Simulation summary

Calculations on a Cr atom occupying a Si lattice site (Cr_Si) in A15 Mo3Si (space group Pm-3n) (1 out of 8) with r2SCAN meta-GGA yield a substitution energy of 2.03 eV.

Calculations on a Sn atom occupying a Ga lattice site (Sn_Ga) (site 3 of 6) in As5 Ga6 P1 (space group Pm) (1 out of 12) with SG4 (remark: doubtful) yield a substitution energy of 1.17 eV.

Calculations on a Hf atom occupying a Zr lattice site (Hf_Zr) in intermetallic Zr4FeCo (space group I422) (1 out of 16) with optB88-vdW (remark: doubtful: it includes the strain energy of another functional's geometry) yield a substitution energy of -0.12 eV.

With r²SCAN+D4, we obtain for a Si atom occupying an In lattice site (Si_In) (site 1 of 2) in barium indium oxide (BaIn2O4) (space group P2_1/m) (1 out of 8) a substitution energy of -0.10 eV.

Calculations on In substituting for Sn (site 2 of 2) in Zr2Sn3S10 (space group P-3m1) (1 in 9) with DFT-LDA (remark: doubtful: it includes the strain energy of another functional's geometry) yield a substitution energy of 0.65 eV.

With SevenNet-l3i5 (machine-learned potential), we obtain for an Ag atom occupying an Ir lattice site (Ag_Ir) in yttrium iridium aluminum silicide (YIrAl4Si2) (space group P4/mmm) (1 out of 4) a substitution energy of 3.28 eV.

Calculations on Si substituting for Cr in Cr2AlC MAX phase (space group P63/mmc) (1 in 16) with r2SCAN meta-GGA (remark: doubtful: the cells may be in different spin or electronic states, so their differences needn't come from the stated change) yield a substitution energy of 0.59 eV.

With HSE06 hybrid DFT, we obtain for Sn substituting for Pb in K2PbSeTe (space group P-1) (1 in 6) a substitution energy of 0.03 eV.